Simulation summary

With r2SCAN ΔSCF on r2SCAN+rVV10 geometries, we obtain for a surface Ir atom (bonded to 9 Ir, and to Ir of the adsorbate; level with the adsorbate-free surface's top heavy atom; one of 2 alike) beside intact adsorbed (1,5-cyclooctadiene)(ethylcyclopentadienyl)iridium on bare Ir(111) (coverage 0.63 per nm²) (remark: its lab check passed, but had no case like this; partly dissociated, with a bond stretched by over 18%) an E_B(Ir 4f7/2) (E_F = 0, calibrated to one experimental line) of 60.43 eV, a ΔBE(Ir 4f7/2) vs. the substrate peak of -0.38 eV, an initial-state Ir 4f7/2 chemical shift referenced to the substrate signal of -0.43 eV and a final-state term of ΔE_B(Ir 4f7/2) relative to the substrate peak of 0.05 eV.